DFT results

Within HSE06, a sheet of CoFCl in P21/m (2 layers) is found to have an average electron effective mass of 7.45 m_0.
a TiRu4Ge3(100) slab in I4/mmm (6.4 Å thick film) was studied in r2SCAN+SOC (remark: doubtful: it includes the strain energy of another functional's geometry), where its specific surface energy equals 1.7 J m⁻².
A neutral F interstitial in Zr2TiS2Se4 in P3m1 (36-atom cell) was studied in r2SCAN+D3(BJ), where its max. displacement of host atoms equals 0.385 Å.
Within PBEsol, the (110) surface of Ni4ZnAl3 in P4/mmm (4.0 Å film) is found to have an electron work function of 4.7 eV.
A neutral vacancy on the S sublattice (site 2 of 2) in La2S3 (lanthanum sulfide) in C2/m (30 atoms per supercell) was studied in Hartree-Fock (remark: doubtful), where its net magnetic moment of the simulation cell (spin only) equals 2 μB.
Within r2SCAN, Hf8Zr3TiN4 in C2/m is found to have a formation energy from the elements of -1.0 eV/atom.
Substitutional Si on the Ge site in HfCoGe in P4/nmm (1-in-8 replacement) was studied in HSE06, where its DOS within ~0.4 eV of E_F equals 0.442 states/eV per atom.
Within r2SCAN, substitutional Zn on the In site in ScInS2 in R-3m (1-in-7 replacement) (remark: doubtful: the cell's symmetry or starting geometry may have kept it from a lower structure) is found to have an avg. dopant–NN distance (6 neighbors) of 3.069 Å.
Within r2SCAN+SOC, neutral interstitial C in HfTa3Si2 in Fmm2 (36 atoms per supercell) is found to have a DOS within ~0.4 eV of E_F of 0.464 states/eV per atom.
Substitutional Sn on the Al site in RhCuAl2 in Fm-3m (1-in-16 replacement) was studied in HSE06, where its ΔE_sub equals 1.4 eV.
ZrTiGe in I4/mmm was studied in rev-vdW-DF2, where its DOS within ~0.4 eV of E_F equals 0.964 states/eV per atom.
Substitutional Ge on the Si site (site 1 of 2) in Hf2NiSi3 in Fmmm (1-in-18 replacement) was studied in r2SCAN+SOC (remark: doubtful: it includes the strain energy of another functional's geometry), where its ΔE_sub equals 0.7 eV.
Neutral interstitial Bi in YRh2Bi2 in Pmmn (30 atoms per supercell, pure elements as reference) was studied in r2SCAN+SOC (remark: doubtful: it includes the strain energy of another functional's geometry), where its formation energy equals 2.2 eV.
The (100) surface of Ni8Cu3 in C2/m (11.3 Å film) was studied in HSE06, where its DOS within ~0.2 eV of E_F equals 0.187 states/eV per atom, its spin polarization P close to the Fermi level equals 13.26 % and its largest atomic spin magnetic moment equals 1.107 μB.
Ir2Ag3PtNi2Al8 in Amm2 was studied in r2SCAN, where its DOS within ~0.4 eV of E_F equals 0.292 states/eV per atom and its mixing energy relative to IrPt2NiAl4 and IrAg2NiAl4 in the I4mm structure equals -11.13 meV atom⁻¹.
a Nb6Mn5Ru(001) slab in Immm (19.4 Å thick film) was studied in PET-OMat-S (machine-learned potential), where its specific surface energy equals 2.4 J m⁻².